Computed values

Task: estimate the r²SCAN result for Sr2PdPt3Zn4 [#115].
Answer: ρλ along the worst axis 36.9 ×10⁻¹⁶ Ω m²